{"compound": "MgFeCu2", "space_group": "P1", "method": "r2SCAN", "formation energy [eV atom⁻¹]": -0.1}
{"compound": "KMnTe2", "space_group": "#119", "method": "r2SCAN", "formation energy [eV atom⁻¹]": -0.7}
{"compound": "Ga3Ge2", "space_group": "#12", "method": "r2SCAN", "formation energy [eV atom⁻¹]": 0.1}
{"compound": "Na9ZnFe10Se12S8", "space_group": "I-4", "method": "r2SCAN+rVV10", "formation energy [eV atom⁻¹]": -0.8}
{"compound": "Ba2Ir2S5", "space_group": "#143", "method": "r2SCAN", "formation energy [eV atom⁻¹]": -1.2}
{"compound": "TeSe2", "space_group": "#164", "system": "spin polarization neglected", "method": "r2SCAN+rVV10", "formation energy [eV atom⁻¹]": 0.0}
{"compound": "Al3O5", "space_group": "Immm", "method": "r2SCAN", "formation energy [eV atom⁻¹]": -2.8}
{"compound": "Mg2WSe5", "space_group": "#58", "method": "r2SCAN+rVV10", "formation energy [eV atom⁻¹]": -0.6}
{"compound": "TiMoMnRu3Ga2", "space_group": "#67", "method": "PBEsol", "formation energy [eV atom⁻¹]": -0.4}
{"compound": "Pt2Ga2Te5", "space_group": "#156", "method": "r2SCAN+rVV10", "formation energy [eV atom⁻¹]": -0.4}
{"compound": "TiMnSb", "space_group": "P4/nmm", "method": "r2SCAN", "formation energy [eV atom⁻¹]": -0.4}
{"compound": "SrMn3HfN5", "space_group": "#160", "method": "r2SCAN", "formation energy [eV atom⁻¹]": -0.9}
{"compound": "Cr2Mn2Ir3Pt", "space_group": "#25", "method": "r2SCAN", "formation energy [eV atom⁻¹]": -0.4}
{"compound": "Sc2WO5", "space_group": "P21/c", "method": "r2SCAN", "formation energy [eV atom⁻¹]": -3.1}
{"compound": "ZnBe4Te5", "space_group": "#82", "method": "r2SCAN+rVV10", "formation energy [eV atom⁻¹]": -0.5}
{"compound": "CuFeRu2O6", "space_group": "#73", "method": "r2SCAN+U", "formation energy [eV atom⁻¹]": -1.1}
{"compound": "tellurium disulfide (TeS2)", "space_group": "#3", "method": "r2SCAN+rVV10", "formation energy [eV atom⁻¹]": 0.1}
{"compound": "YVCo3", "space_group": "#59", "system": "spin polarization neglected", "method": "r2SCAN", "formation energy [eV atom⁻¹]": 0.1}
{"compound": "cesium strontium iodide (CsSrI3)", "space_group": "#63", "method": "r2SCAN", "formation energy [eV atom⁻¹]": -1.9}
{"compound": "Ga2HfTaN5", "space_group": "#33", "method": "r2SCAN", "formation energy [eV atom⁻¹]": -1.0}
{"compound": "Hf2GeN4", "space_group": "Pmma", "method": "r2SCAN", "formation energy [eV atom⁻¹]": -1.3}
{"compound": "VCoPd", "space_group": "#107", "system": "spin polarization neglected", "method": "r2SCAN", "formation energy [eV atom⁻¹]": 0.0}
{"compound": "YIn3O6", "space_group": "P21/c", "method": "r2SCAN", "formation energy [eV atom⁻¹]": -2.3}
{"compound": "LiBi2AsTe2", "space_group": "#164", "method": "r2SCAN+rVV10", "formation energy [eV atom⁻¹]": -0.4}